Computed values

bare W(110) surface, Si atom (in C3H9Si; bonded to 3 C, and to 3 W of the surface) of reacted SiHMe3 (split into C3H9Si (on W) and H (on W)), 0.88 nm⁻² coverage | r2SCAN on r2SCAN+rVV10 geometries (remark: other products may be lower) | net Bader charge of the silicon atom in the ground state: 1.78 e | Bader charge of Si with the core hole (hole charge included): 0.92 e | number of electrons gained by the adsorbate on core-hole formation from Bader analysis, which overestimates the charge transfer: 0.88
amorphous SiO2 surface bearing 4.1 OH groups per nm², reaction O-H* + CCTBA → O-Co2(CO)6(C6H10·H)* (CCTBA = dicobalt hexacarbonyl tert-butylacetylene), slab cell with a surface area of 1.45 nm² | rev-vdW-DF2//r2SCAN+rVV10 (remark: r2SCAN+rVV10 missed its lab check on barriers; one patch of a glass that a learned potential made; the adsorbed and transition states count from slightly different forms of the surface; the reference surface relaxed to a lower form; the slab has a lower form) | transition-state energy relative to the adsorbed state: 1.36 eV
the gas-phase dissociative electron attachment e⁻ + GeCl3Br → GeCl3⁻ + Br | PBE0-D3(BJ)//ωB97X-D3(BJ) (remark: not checked against measurements) | E_th (thermochemical, 0 K): -0.59 eV
reaction acac* → CH3C(O)CHC(CH2)O* + H* on Sc/Si-terminated ScSi(010) (axes c < a < b), acac: acetylacetonate | harmonic transition-state theory on rev-vdW-DF2 (remark: this method missed its lab check on barriers; the program warned about an electronic state) | log10(k_1/s⁻¹), forward step, T = 200 °C: 7.4 | log10(k_1/s⁻¹), forward step, T = 300 °C: 8.3 | log10(k_1/s⁻¹), forward step, T = 400 °C: 9.0 | log₁₀(k_−1/s⁻¹), reverse step, per site with θ = 1 for each reacting adsorbate, T = 300 °C: 3.1
AlN [P63mc], ordered alloy with Ga on 1 of 6 Al sites, wurtzite structure, neutral Al5GaN6 cell of symmetry P31m, in tension along [0001], other stresses relaxed | DFT-r2SCAN | ε_trans (⊥ load, ⊥ [2-1-10]) at ε_axial = +1%: -0.2 % | ε_trans (⊥ load, ⊥ [2-1-10]) at ε_axial = +2.5%: -0.4 % | ε_trans (⊥ load, ⊥ [2-1-10]) at ε_axial = +5%: -0.8 % | ε_trans (⊥ load, ⊥ [2-1-10]) at ε_axial = +7.5%: -1.0 % | ε_trans (⊥ load, ⊥ [2-1-10]) at ε_axial = +10%: -1.2 % | ε_trans (⊥ load, ⊥ [2-1-10]) at ε_axial = +12.5%: -1.3 %
am-VN, non-spin-polarized DFT, bonding tolerance of 0.45 Å on the covalent radii sum | DFT-r2SCAN (remark: a learned potential made the glass) | mean N-V distance: 2.02 Å | mean V-V bond length: 2.93 Å
Al0.75Sc0.25N (wurtzite), Ca content 4.17% and Zr content 4.17% of cation sites, zero pressure, one Al32Sc12Zr2Ca2N48 SQS | DFT-PBEsol (remark: not checked against measurements) | a: 3.279 Å | c-axis length: 5.007 Å
the gas-phase abstraction MoCl4 + SiH3 → MoCl3 + SiH3Cl | transition-state theory with Eckart tunneling on r2SCAN-D4//ωB97X-D3(BJ) (remark: not checked against measurements; in ωB97M-V at 300 °C it's limited by collisions, so only an upper bound; overstated, as the saddle lies below the reactants) | base-10 logarithm of the limiting high-pressure rate constant k_∞ in cm³ molecule⁻¹ s⁻¹ at 100 °C: -10.2 | base-10 logarithm of the limiting high-pressure rate constant k_∞ in cm³ molecule⁻¹ s⁻¹ at 200 °C: -10.9 | base-10 logarithm of the limiting high-pressure rate constant k_∞ in cm³ molecule⁻¹ s⁻¹ at 300 °C: -11.4 | base-10 logarithm of the limiting high-pressure rate constant k_∞ in cm³ molecule⁻¹ s⁻¹ at 400 °C: -11.7
TiN(111) with NH adsorbed at full coverage in the would-be N positions of the next layer, Mo(CO)6 adsorbed, slab cell with a surface area of 0.93 nm² | r2SCAN+rVV10 | minimum O(molecule)–H(surface) distance: 2.45 Å | net Bader charge on the adsorbed molecule: -0.13 e
fluorinated α-Al2O3(0001), with 15.3 bridging F per nm², band of the skeletal bend at Al bonded to three F and three O (mixed with the symmetric Al-F stretch of F bonded to two Al; motion of the slab's own bonds; one mode per cell), A_cell = 1.4 nm² | DFT-PBEsol (remark: such values missed their lab check in r2SCAN+rVV10; less sure, as it couples to atoms that were held) | harmonic frequency: 726 cm-1
Mo adatom on free-standing 1H-TaS2 monolayer with a Ta monovacancy | rev-vdW-DF2 (remark: the same calculation in r2SCAN+rVV10 missed its lab check) | E_ads at the most favorable site, referenced to the isolated atom, positive for binding: 11.71 eV | E_f at the lowest-energy site (μ_Mo = bulk Mo): -4.95 eV | energy change from an adatom on the pristine sheet to the most stable site: -6.70 eV
HfZrO4 [P-1], Ge on Zr's site, an ordered alloy | DFT-HSE06 (remark: the carriers may be the host's own; a charge may not be stable) | most positive thermodynamically stable charge state: 2 e